First-principles data

crystal; symmetry; system; functional; remark; result
ordered Mg2Si0.25Sn0.75; No. 221; -; OFR2; doubtful: the gap is so narrow that the bands may be crossed or inverted; calculated band gap 0.14 eV
Ga7Zn5La; No. 5; neutral V_Zn center (next to 6 Ga and 4 Zn), 26-atom cell; DFT-r2SCAN; -; density of states within about 0.4 eV of the Fermi level 0.332 states/eV per atom
Ni2YSiP; No. 107; (100) face, 5.8 Å film; PBEsol+DMFT; -; "largest lasting moment of a d shell in the paramagnet 0.108 μB; largest instantaneous moment of a d shell 0.994 μB; mass enhancement of the quasiparticles 1.188"
MgCd2ZnTe4; Pmm2; -; DFT-HSE06; -; "calculated widest gap near the Fermi level 2.074 eV; calculated gap between filled and empty levels 2.074 eV"
BiLaO4; No. 14; -; DFT-r2SCAN; -; "lattice constant a 7.946 Å; lattice constant b 5.706 Å; lattice constant c 8.002 Å; β of the conventional cell 99.05 °"
AgAuSb; No. 216; (110) face, 13.6 Å film; MGGAC; -; work function 5.01 eV
Sn2Au2Ba; No. 129; (100) face, 9.5 Å film; vdW-DF3-opt2; -; work function 3.92 eV
SnAuAg2; No. 123; neutral V_Sn center, 32-atom cell, from the pure elements; DFT-PBEsol; -; formation energy 0.99 eV